DFT results

- rhombohedral Bi$_{2}$Te$_{3}$ (R$\bar{3}$m), Na$_{Bi}$ defect, each chemical potential set to the energy per atom of the pure element: DFT-HSE06 (remark: not checked against measurements) defect formation energy at mid-gap -0.78 eV, defect charge state q (E$_{F}$ at midgap) -2 e, formation energy in the -2 charge state with the Fermi level at the valence band maximum 0.09 eV
- MgZnSe2 (P-4m2), interstitial Ti, an ordered alloy, with the pure elements as reservoirs: rev-vdW-DF2 with HSE06 band edges (remark: a lower state may be missing; not checked against measurements) defect formation energy at mid-gap 1.34 eV, defect charge state q (E$_{F}$ at midgap) 2 e